Relaxed structures from a DFT study of interstitial N at the Σ5 (310)[001] symmetric tilt grain boundary in fluorite NiSi2

They can include metastable forms and reference structures, such as a clean host or a free molecule. Learned potentials proposed many of the starting structures, and made any amorphous part.

A periodic cell (1 N, 56 Ni and 112 Si atoms), relaxed in r2SCAN with the first 26 atoms held:
169
Lattice="5.3861 8.5162 0 -5.3861 8.5162 0 0 0 24.5604" pbc="T T T"
Ni -2.555 5.174 0.981
Ni 2.831 5.174 0.981
Si -3.897 9 1.099
Si 1.489 9.001 1.099
Si -1.43 9.138 1.162
Si 3.956 9.138 1.162
Ni 0.074 2.162 1.95
Ni 0.074 10.678 1.95
Ni -0.148 6.167 22.592
Ni -0.148 14.683 22.592
Si -3.992 10.443 22.722
Si 1.394 10.443 22.722
Si -1.388 10.543 22.737
Si 3.998 10.544 22.737
Si -1.474 4.523 23.595
Si -1.474 13.039 23.595
Si 1.407 4.787 23.678
Ni -2.56 8.873 23.684
Ni 2.826 8.874 23.684
Si 1.407 13.303 23.678
Ni -4.142 7.049 24.383
Si -1.248 7.027 24.362
Ni 1.244 7.049 24.383
Si 4.138 7.027 24.362
Si 0.133 2.947 24.469
Si 0.133 11.463 24.469
Si 1.44 6.649 2.029
Si -3.946 6.651 2.027
Si -1.295 6.661 2.139
Si 4.092 6.662 2.136
Si -1.277 3.993 2.618
Si 1.471 3.997 2.634
Si -1.287 12.509 2.627
Si 1.479 12.514 2.633
Ni -2.602 8.314 3.021
Ni 2.786 8.313 3.017
Ni 0.092 5.718 3.645
Ni 0.092 14.241 3.646
Si -3.967 10.019 3.686
Si -1.241 10.02 3.713
Si 1.426 10.019 3.682
Si 4.157 10.011 3.712
Ni -2.609 11.727 4.497
Ni 2.812 11.722 4.477
Si -3.969 7.416 4.585
Si -1.229 7.435 4.62
Si 1.413 7.415 4.576
Si 4.154 7.442 4.62
Si -1.253 4.878 5.323
Si 1.442 4.879 5.318
Si -1.262 13.396 5.307
Si 1.474 13.39 5.284
Ni 0.112 0.62 5.434
Ni 0.111 9.135 5.426
Si -1.253 2.327 6.203
Si 1.468 2.323 6.213
Si -1.262 10.832 6.189
Si 1.496 10.824 6.178
Ni -2.602 6.558 6.26
Ni 2.767 6.57 6.258
Ni 0.14 12.519 6.926
Ni 0.1 4.027 7.004
Si -3.937 8.272 7.106
Si -1.248 8.268 7.106
Si 1.435 8.277 7.113
Si 4.131 8.276 7.105
Si -1.184 14.195 7.831
Si -1.247 5.69 7.931
Si 1.436 5.688 7.923
Ni -2.571 9.954 7.923
Ni 2.821 9.969 7.917
Si 1.411 14.21 7.888
Si -1.162 11.641 8.645
Si -1.243 3.197 8.728
Si 1.47 3.172 8.704
Si 1.453 11.679 8.666
Ni 0.056 7.409 8.791
Ni 0.065 15.919 8.757
Ni 2.947 4.779 9.452
Ni -2.641 4.837 9.55
Si -3.988 9.131 9.59
Si 1.446 9.104 9.593
Si 4.108 9.149 9.779
Si -1.326 9.156 9.819
Ni 0.135 2.379 10.328
Si 1.588 6.549 10.3
Ni 0.175 10.856 10.31
Si 4.058 6.583 10.428
Si -1.501 6.704 10.412
Si -4.009 6.515 10.456
Si 1.662 3.881 11.227
Si 1.468 12.499 11.316
Si -1.501 3.67 11.439
N 0.99 5.435 11.436
Ni -2.923 8.24 11.425
Ni 2.641 8.204 11.369
Si -1.334 12.229 11.414
Ni -1.196 9.947 12.108
Si -4.227 10.034 12.14
Si 1.292 9.994 12.073
Ni 4.135 9.996 12.14
Si -0.527 5.619 12.221
Si -0.103 14.09 12.216
Ni -2.78 11.8 13.269
Ni 2.479 11.826 13.323
Si 1.419 7.869 13.429
Si -1.52 8.021 13.383
Si 3.882 8.015 13.39
Si -3.981 7.899 13.469
Ni -0.14 6.346 14.267
Si -1.416 10.344 14.329
Si 3.931 10.389 14.334
Ni -0.084 14.862 14.254
Si 1.234 10.312 14.423
Si -4.071 10.376 14.46
Si 1.281 4.517 14.858
Si -1.478 13.013 14.927
Si -1.493 4.497 14.957
Si 1.264 13.024 14.952
Ni -2.786 8.706 15.325
Ni 2.585 8.702 15.305
Ni -0.093 2.787 15.944
Si -4.146 6.998 16.011
Si -1.431 7.012 16.014
Si 1.214 7 16.003
Si 3.954 7.006 15.976
Ni -0.096 11.298 15.965
Ni -2.792 5.296 16.811
Ni 2.587 5.296 16.77
Si -4.154 9.592 16.923
Si -1.416 9.603 16.888
Si 1.239 9.587 16.922
Si 3.968 9.603 16.864
Si -1.437 3.635 17.613
Si 1.26 3.631 17.609
Si 1.265 12.139 17.62
Si -1.454 12.154 17.609
Ni -0.106 7.895 17.743
Ni -0.111 16.403 17.717
Si -1.467 6.193 18.504
Si 1.269 6.194 18.489
Si -1.471 14.703 18.484
Si 1.263 14.711 18.502
Ni -2.773 10.468 18.559
Ni 2.627 10.464 18.553
Ni -0.087 4.495 19.283
Ni -0.096 13.007 19.279
Si -4.133 8.757 19.393
Si -1.431 8.769 19.412
Si 1.263 8.761 19.401
Si 3.96 8.762 19.403
Si -1.404 2.821 20.2
Si 1.26 2.835 20.201
Ni -2.811 7.081 20.213
Ni 2.581 7.073 20.205
Si -1.409 11.336 20.202
Si 1.263 11.349 20.194
Si -1.446 5.363 20.973
Si 1.245 5.351 20.996
Si -1.446 13.877 20.973
Si 1.241 13.867 20.994
Ni -0.043 1.125 21.058
Ni -0.042 9.645 21.061
Ni -2.777 12.218 21.842
Ni 2.609 12.219 21.838
Si -1.42 7.943 21.881
Si 3.966 7.94 21.877
Si -4.081 7.909 22.089
Si 1.308 7.908 22.084

A slab (1 N, 56 Ni and 112 Si atoms), relaxed in r2SCAN with the first 26 atoms held:
169
Lattice="5.3861 8.5162 0 -5.3861 8.5162 0 0 0 37.64" pbc="T T F"
Ni -0.23 6.217 18.13
Ni -0.23 14.733 18.13
Si -4.056 10.479 18.212
Si 1.33 10.479 18.212
Si -1.439 10.577 18.234
Si 3.947 10.577 18.234
Si -1.525 4.531 19.101
Si -1.525 13.046 19.101
Si 1.354 4.805 19.171
Ni -2.628 8.946 19.198
Ni 2.758 8.946 19.198
Si 1.354 13.321 19.171
Ni -4.043 7.02 19.839
Si -1.496 6.996 19.829
Ni 1.343 7.019 19.839
Si 3.89 6.996 19.829
Si 0.082 2.97 19.974
Si 0.082 11.487 19.974
Ni -2.606 5.163 21.07
Ni 2.78 5.162 21.07
Si -3.947 8.991 21.174
Si 1.439 8.991 21.174
Si -1.452 9.127 21.224
Si 3.934 9.127 21.224
Ni 0.034 2.175 22.011
Ni 0.034 10.691 22.011
Si 2.551 4.213 6.508
Si 2.552 12.726 6.507
Si 1.257 2.434 7.276
Si 1.256 10.949 7.276
Si -0.978 11.739 7.65
Si -0.976 3.224 7.651
Si 0.846 4.916 8.06
Si 0.846 13.43 8.06
Ni -0.117 0.998 8.22
Ni -0.118 9.513 8.22
Si -4.036 7.881 8.91
Si -1.601 7.873 8.908
Si 1.351 7.881 8.91
Si 3.786 7.874 8.907
Ni -2.835 12.041 9.003
Ni 2.551 12.041 9.003
Ni -0.077 6.222 9.738
Ni -0.077 14.738 9.738
Si -4.159 10.376 9.834
Si -1.48 10.368 9.805
Si 1.227 10.376 9.833
Si 3.906 10.368 9.805
Si -1.469 4.527 10.547
Si -1.468 13.043 10.548
Si 1.223 4.485 10.595
Si 1.223 13.001 10.594
Ni -2.826 8.771 10.791
Ni 2.561 8.771 10.791
Si -1.45 7.045 11.4
Si 3.936 7.045 11.4
Si -4.189 7.052 11.44
Si 1.197 7.053 11.441
Ni -0.123 2.789 11.505
Ni -0.123 11.305 11.505
Ni -2.821 5.381 12.316
Ni 2.565 5.381 12.317
Si -4.182 9.619 12.387
Si -1.469 9.635 12.374
Si 1.204 9.619 12.386
Si 3.918 9.635 12.374
Si -1.485 3.673 13.128
Si 1.233 3.671 13.149
Si -1.485 12.19 13.129
Si 1.233 12.187 13.149
Ni -0.152 7.905 13.173
Ni -0.152 16.421 13.173
Si -1.509 6.243 14.02
Si 1.221 6.243 14.004
Si 3.877 6.244 14.02
Si 1.221 14.759 14.004
Ni -2.817 10.508 14.057
Ni 2.57 10.508 14.057
Ni -0.134 4.534 14.8
Ni -0.133 13.05 14.8
Si -4.183 8.796 14.866
Si -1.474 8.794 14.881
Si 1.203 8.797 14.866
Si 3.912 8.794 14.881
Si -1.455 2.858 15.702
Si 1.208 2.864 15.707
Ni -2.867 7.133 15.729
Ni 2.52 7.133 15.729
Si -1.455 11.375 15.702
Si 1.208 11.38 15.707
Ni -0.098 1.148 16.544
Si -1.5 5.409 16.483
Si 1.181 5.405 16.519
Ni -0.098 9.664 16.544
Si -1.5 13.925 16.483
Si 1.181 13.921 16.519
Ni -2.831 12.258 17.336
Ni 2.556 12.258 17.336
Si -1.476 7.993 17.392
Si 3.91 7.993 17.392
Si -4.137 7.939 17.601
Si 1.249 7.939 17.601
Si -4.005 6.657 22.082
Si 1.384 6.657 22.083
Si -1.303 6.675 22.177
Si 4.086 6.675 22.176
Si -1.334 3.993 22.708
Si 1.429 3.998 22.707
Si -1.336 12.508 22.709
Si 1.432 12.513 22.709
Ni -2.646 8.306 23.074
Ni 2.742 8.306 23.074
Ni 0.051 5.705 23.706
Si -4.007 10.018 23.747
Si 1.386 10.02 23.744
Ni 0.05 14.219 23.71
Si -1.297 10.024 23.766
Si 4.095 10.021 23.77
Si -4.01 7.4 24.644
Si 1.374 7.401 24.642
Ni -2.656 11.721 24.555
Ni 2.74 11.722 24.555
Si -1.279 7.415 24.67
Si 4.105 7.412 24.67
Si -1.287 4.852 25.393
Si 1.381 4.85 25.398
Ni 0.054 9.138 25.443
Si -1.295 13.369 25.394
Si 1.389 13.368 25.399
Ni 0.054 0.615 25.453
Si -1.312 2.317 26.275
Si 1.407 2.318 26.275
Ni -2.64 6.515 26.299
Ni 2.73 6.516 26.3
Si -1.313 10.831 26.265
Si 1.408 10.83 26.265
Ni 0.044 3.99 27.084
Si -3.956 8.263 27.106
Si -1.318 8.261 27.112
Si 1.413 8.261 27.113
Si 4.053 8.264 27.108
Ni 0.045 12.503 27.076
Ni -2.635 9.943 27.909
Ni 2.736 9.943 27.909
Si -1.285 5.663 28.005
Si 1.375 5.663 28.004
Si -1.274 14.199 27.973
Si 1.367 14.198 27.972
Ni 0.045 7.413 28.681
Ni 0.047 15.935 28.653
Si -1.349 3.165 28.88
Si 1.442 3.161 28.872
Si -1.318 11.653 28.868
Si 1.412 11.651 28.861
Ni -2.704 4.884 29.6
Ni 2.793 4.884 29.598
Si -4.005 9.069 29.682
Si -1.301 9.057 29.724
Si 1.395 9.054 29.718
Si 4.102 9.068 29.683
Ni 0.048 2.211 30.313
Ni 0.05 10.71 30.334
Si -1.249 6.494 30.5
Si 1.342 6.496 30.496
Si -1.17 15.01 30.501
Si 1.26 15.006 30.504
Ni -2.702 8.08 31.15
Ni 2.793 8.083 31.151
N 0.049 5.987 31.458

A slab (1 N, 56 Ni and 112 Si atoms), relaxed in r2SCAN with the first 26 atoms held:
169
Lattice="5.3861 8.5162 0 -5.3861 8.5162 0 0 0 37.64" pbc="T T F"
Ni -0.23 6.217 18.13
Ni -0.23 14.733 18.13
Si -4.056 10.479 18.212
Si 1.33 10.479 18.212
Si -1.439 10.577 18.234
Si 3.947 10.577 18.234
Si -1.525 4.531 19.101
Si -1.525 13.046 19.101
Si 1.354 4.805 19.171
Ni -2.628 8.946 19.198
Ni 2.758 8.946 19.198
Si 1.354 13.321 19.171
Ni -4.043 7.02 19.839
Si -1.496 6.996 19.829
Ni 1.343 7.019 19.839
Si 3.89 6.996 19.829
Si 0.082 2.97 19.974
Si 0.082 11.487 19.974
Ni -2.606 5.163 21.07
Ni 2.78 5.162 21.07
Si -3.947 8.991 21.174
Si 1.439 8.991 21.174
Si -1.452 9.127 21.224
Si 3.934 9.127 21.224
Ni 0.034 2.175 22.011
Ni 0.034 10.691 22.011
Si 2.404 4.191 6.418
N 0.461 12.537 7.182
Si 1.032 2.573 7.318
Si -1.528 2.778 7.382
Si 1.464 11.056 7.389
Si -1.042 11.602 7.381
Si -1.635 5.148 7.972
Ni -0.077 9.589 8.131
Ni -0.174 1.007 8.214
Si 1.39 5.468 8.164
Si 1.273 13.699 8.219
Si -4.053 7.892 8.835
Si 1.342 7.875 8.779
Si -1.594 7.957 8.8
Si 3.833 7.812 8.888
Ni -2.8 12.153 8.938
Ni 2.607 12.024 9.252
Ni -0.228 6.166 9.643
Si -1.456 10.454 9.742
Si -4.156 10.444 9.777
Ni -0.033 14.741 9.797
Si 3.924 10.31 9.872
Si 1.186 10.389 9.867
Si -1.438 13.046 10.526
Si 1.199 4.494 10.562
Si -1.432 4.504 10.687
Ni 2.506 8.689 10.718
Ni -2.809 8.821 10.708
Si 1.189 12.999 10.7
Si 1.137 7.007 11.397
Si 3.937 7.033 11.422
Si -1.48 7.079 11.378
Ni -0.096 2.778 11.513
Si -4.159 7.103 11.459
Ni -0.157 11.305 11.533
Ni 2.546 5.36 12.28
Si 3.892 9.602 12.336
Ni -2.807 5.412 12.352
Si -4.155 9.616 12.369
Si -1.482 9.634 12.357
Si 1.194 9.603 12.36
Ni -0.164 7.892 13.144
Si -1.506 12.187 13.143
Si -1.472 3.674 13.15
Si 1.24 3.658 13.162
Si 1.225 12.196 13.158
Ni -0.15 16.439 13.17
Si -1.498 6.247 14.048
Si 1.215 6.237 13.99
Si 3.869 6.244 13.99
Ni 2.568 10.504 14.023
Si 1.215 14.775 14.02
Ni -2.812 10.489 14.063
Ni -0.122 4.527 14.813
Si 1.198 8.793 14.844
Ni -0.142 13.063 14.797
Si -4.186 8.796 14.873
Si -1.469 8.784 14.877
Si 3.914 8.802 14.879
Si -1.46 2.849 15.701
Si 1.215 2.856 15.714
Ni -2.866 7.136 15.739
Ni 2.52 7.131 15.708
Si -1.454 11.375 15.702
Si 1.209 11.38 15.693
Ni -0.102 1.148 16.55
Si -1.499 5.406 16.487
Si 1.185 5.406 16.523
Ni -0.092 9.662 16.536
Si -1.502 13.927 16.482
Si 1.177 13.922 16.523
Ni -2.827 12.258 17.339
Ni 2.553 12.255 17.33
Si -1.473 7.997 17.395
Si 3.906 7.989 17.385
Si -4.137 7.939 17.605
Si 1.252 7.938 17.598
Si -4.003 6.657 22.083
Si 1.383 6.657 22.083
Si -1.303 6.676 22.176
Si 4.083 6.674 22.177
Si -1.335 3.993 22.71
Si 1.429 3.998 22.71
Si -1.335 12.508 22.71
Si 1.429 12.514 22.71
Ni -2.646 8.307 23.074
Ni 2.74 8.308 23.073
Ni 0.05 5.704 23.704
Si -4.003 10.021 23.746
Si 1.383 10.022 23.745
Ni 0.049 14.22 23.705
Si -1.296 10.025 23.768
Si 4.09 10.026 23.768
Si -4.014 7.401 24.641
Si 1.372 7.401 24.64
Ni -2.651 11.72 24.56
Ni 2.735 11.721 24.561
Si -1.278 7.414 24.668
Si 4.108 7.414 24.668
Ni 0.054 0.624 25.442
Si -1.29 4.853 25.393
Si 1.382 4.851 25.398
Ni 0.054 9.14 25.442
Si -1.29 13.369 25.393
Si 1.382 13.367 25.398
Si -1.314 2.315 26.28
Si 1.407 2.315 26.28
Ni -2.649 6.517 26.29
Ni 2.737 6.517 26.289
Si -1.314 10.831 26.28
Si 1.407 10.832 26.28
Ni 0.044 3.99 27.087
Si -3.963 8.266 27.103
Si -1.329 8.266 27.104
Si 1.423 8.266 27.103
Si 4.057 8.266 27.103
Ni 0.044 12.506 27.087
Ni -2.643 9.942 27.924
Ni 2.743 9.942 27.924
Si -1.293 5.67 27.983
Si 1.383 5.67 27.982
Si -1.293 14.186 27.983
Si 1.383 14.186 27.983
Ni 0.044 7.411 28.638
Ni 0.044 15.927 28.638
Si -1.334 3.156 28.885
Si 1.426 3.153 28.878
Si -1.334 11.672 28.884
Si 1.426 11.67 28.878
Ni -2.649 4.891 29.619
Ni 2.737 4.891 29.619
Si -3.997 9.033 29.715
Si -1.296 9.035 29.721
Si 1.389 9.034 29.715
Si 4.09 9.035 29.721
Ni 0.048 2.182 30.316
Ni 0.048 10.698 30.316
Si -1.156 6.489 30.468
Si 1.247 6.487 30.469
Si -1.157 15.005 30.468
Si 1.246 15.002 30.469
Ni -2.649 7.997 31.14
Ni 2.737 7.998 31.14

A slab (56 Ni and 112 Si atoms), relaxed in r2SCAN with the first 26 atoms held:
168
Lattice="5.3861 8.5162 0 -5.3861 8.5162 0 0 0 37.64" pbc="T T F"
Ni -0.23 6.217 18.13
Ni -0.23 14.733 18.13
Si -4.056 10.479 18.212
Si 1.33 10.479 18.212
Si -1.439 10.577 18.234
Si 3.947 10.577 18.234
Si -1.525 4.531 19.101
Si -1.525 13.046 19.101
Si 1.354 4.805 19.171
Ni -2.628 8.946 19.198
Ni 2.758 8.946 19.198
Si 1.354 13.321 19.171
Ni -4.043 7.02 19.839
Si -1.496 6.996 19.829
Ni 1.343 7.019 19.839
Si 3.89 6.996 19.829
Si 0.082 2.97 19.974
Si 0.082 11.487 19.974
Ni -2.606 5.163 21.07
Ni 2.78 5.162 21.07
Si -3.947 8.991 21.174
Si 1.439 8.991 21.174
Si -1.452 9.127 21.224
Si 3.934 9.127 21.224
Ni 0.034 2.175 22.011
Ni 0.034 10.691 22.011
Si 2.543 4.146 6.525
Si -1.54 2.591 7.319
Si 1.382 11.102 7.273
Si 0.867 2.842 7.474
Si -0.983 11.741 7.724
Si -1.225 5.026 7.82
Si 0.81 13.364 8.038
Si 1.238 5.349 8.136
Ni -0.16 0.972 8.227
Ni -0.064 9.571 8.198
Si 1.349 7.832 8.778
Si -1.571 7.885 8.842
Si 3.797 7.837 8.914
Si -4.013 7.893 8.895
Ni -2.88 12.121 9.061
Ni 2.597 12.08 9.062
Ni -0.073 14.741 9.736
Ni -0.16 6.182 9.793
Si 3.889 10.345 9.826
Si -4.167 10.371 9.8
Si -1.485 10.391 9.786
Si 1.239 10.411 9.829
Si -1.462 4.489 10.614
Si 1.202 13.003 10.595
Si -1.454 13.05 10.562
Si 1.195 4.5 10.662
Ni 2.52 8.71 10.731
Ni -2.807 8.795 10.77
Si 3.939 7.027 11.405
Si -4.18 7.07 11.417
Si -1.474 7.07 11.434
Ni -0.142 2.758 11.497
Si 1.171 7.032 11.461
Ni -0.124 11.304 11.498
Ni -2.83 5.383 12.31
Ni 2.566 5.379 12.341
Si 3.89 9.6 12.347
Si -4.172 9.616 12.379
Si -1.467 9.637 12.368
Si 1.201 9.602 12.364
Si -1.495 3.663 13.136
Si 1.226 3.657 13.148
Si -1.481 12.185 13.135
Si 1.23 12.185 13.144
Ni -0.158 7.905 13.187
Ni -0.147 16.419 13.159
Si -1.511 6.24 14.017
Si 1.218 6.245 14.018
Si 3.884 6.241 14.023
Ni 2.565 10.492 14.041
Si 1.214 14.758 14.006
Ni -2.812 10.504 14.057
Ni -0.138 4.528 14.796
Ni -0.129 13.044 14.803
Si -4.184 8.793 14.859
Si -1.476 8.793 14.889
Si 1.2 8.792 14.87
Si 3.918 8.792 14.876
Si -1.462 2.849 15.699
Si 1.212 2.863 15.708
Ni -2.867 7.128 15.725
Ni 2.526 7.133 15.73
Si -1.457 11.372 15.706
Si 1.212 11.371 15.702
Ni -0.096 1.147 16.543
Si -1.499 5.404 16.483
Si 1.178 5.402 16.518
Ni -0.098 9.662 16.549
Si -1.497 13.921 16.483
Si 1.18 13.92 16.521
Ni -2.831 12.259 17.338
Ni 2.556 12.254 17.334
Si -1.478 7.99 17.391
Si 3.912 7.994 17.392
Si -4.137 7.937 17.602
Si 1.252 7.938 17.602
Si -4.003 6.657 22.083
Si 1.383 6.656 22.082
Si -1.303 6.675 22.177
Si 4.083 6.675 22.176
Si -1.335 3.992 22.71
Si 1.429 3.997 22.709
Si -1.335 12.508 22.71
Si 1.429 12.514 22.71
Ni -2.646 8.307 23.073
Ni 2.74 8.308 23.073
Ni 0.05 5.704 23.704
Si -4.003 10.021 23.745
Si 1.383 10.021 23.745
Ni 0.049 14.22 23.704
Si -1.296 10.025 23.768
Si 4.09 10.026 23.768
Si -4.014 7.4 24.64
Si 1.372 7.401 24.64
Ni -2.652 11.72 24.56
Ni 2.735 11.72 24.56
Si -1.278 7.414 24.668
Si 4.107 7.414 24.668
Ni 0.054 0.624 25.441
Si -1.29 4.853 25.393
Si 1.382 4.85 25.398
Ni 0.054 9.14 25.442
Si -1.29 13.369 25.392
Si 1.382 13.367 25.398
Si -1.314 2.315 26.28
Si 1.407 2.315 26.279
Ni -2.649 6.517 26.289
Ni 2.736 6.517 26.289
Si -1.313 10.831 26.279
Si 1.407 10.831 26.28
Ni 0.044 3.989 27.087
Si -3.963 8.266 27.102
Si -1.329 8.266 27.103
Si 1.423 8.266 27.103
Si 4.057 8.266 27.103
Ni 0.044 12.506 27.086
Ni -2.643 9.942 27.924
Ni 2.743 9.942 27.924
Si -1.293 5.67 27.982
Si 1.383 5.67 27.982
Si -1.293 14.186 27.982
Si 1.383 14.186 27.982
Ni 0.044 7.411 28.637
Ni 0.044 15.927 28.637
Si -1.333 3.156 28.884
Si 1.426 3.153 28.878
Si -1.333 11.672 28.884
Si 1.426 11.669 28.878
Ni -2.649 4.891 29.618
Ni 2.737 4.891 29.618
Si -3.997 9.033 29.714
Si -1.296 9.035 29.72
Si 1.389 9.033 29.714
Si 4.09 9.035 29.721
Ni 0.049 2.182 30.316
Ni 0.048 10.698 30.316
Si -1.157 6.488 30.467
Si 1.246 6.486 30.468
Si -1.157 15.004 30.467
Si 1.247 15.002 30.468
Ni -2.649 7.997 31.139
Ni 2.737 7.997 31.139
